We ran DFT (LDA) on Sr₃Ga₂As₄ (C2/m) (remark: doubtful: it includes the strain energy of another functional's geometry) and found that its formation energy is -0.91 eV per atom.